Computed values

r2SCAN run on ScHfAu2 (space group P4/mmm), 197Au Mössbauer spectrum finished: Mössbauer quadrupole splitting of gold = 0.93 mm/s, Vzz at the Au nucleus = 7.61 ×10²¹ V/m², Au quadrupolar asymmetry parameter ηQ = 0.97
r2SCAN run on intermetallic NiRh2Ir (space group I4/mmm), iridium-193 Mössbauer spectra finished: Mössbauer quadrupole splitting of iridium = -0.56 mm/s, Vzz at the Ir nucleus = -3.61 ×10²¹ V/m², Ir quadrupolar asymmetry parameter ηQ = 0.03
r2SCAN run on intermetallic SrAuZn2Ga (space group Imm2), gold-197 Mössbauer spectra finished: Mössbauer quadrupole splitting of gold = 1.13 mm/s, Vzz at the Au nucleus = 9.38 ×10²¹ V/m², Au quadrupolar asymmetry parameter ηQ = 0.93
r2SCAN run on intermetallic Mg3IrAg2In3 (space group P-62m), iridium-193 Mössbauer spectra finished: Mössbauer quadrupole splitting of iridium = 0.48 mm/s, Vzz at the Ir nucleus = 3.09 ×10²¹ V/m², Ir quadrupolar asymmetry parameter ηQ = 0.00
r2SCAN run on La2IrAgZn4 (space group Amm2), 193Ir Mössbauer spectrum finished: Mössbauer quadrupole splitting of iridium = 5.97 mm/s, Vzz at the Ir nucleus = 38.4 ×10²¹ V/m², Ir quadrupolar asymmetry parameter ηQ = 0.22
r2SCAN run on intermetallic Hf3PdAu2Al3 (space group P-62m), gold-197 Mössbauer spectra finished: Mössbauer quadrupole splitting of gold = -2.01 mm/s, Vzz at the Au nucleus = -18.9 ×10²¹ V/m², Au quadrupolar asymmetry parameter ηQ = 0.00
r2SCAN run on Mg2Ir2P (space group P4/mbm), 193Ir Mössbauer spectrum finished: Mössbauer quadrupole splitting of iridium = -2.18 mm/s, Vzz at the Ir nucleus = -13.5 ×10²¹ V/m², Ir quadrupolar asymmetry parameter ηQ = 0.55
r2SCAN run on Zr3Ir2PdZnGa2 (space group Amm2), iridium-193 Mössbauer spectra finished: Mössbauer quadrupole splitting of iridium = 6.11 mm/s, Vzz at the Ir nucleus = 39.6 ×10²¹ V/m², Ir quadrupolar asymmetry parameter ηQ = 0.02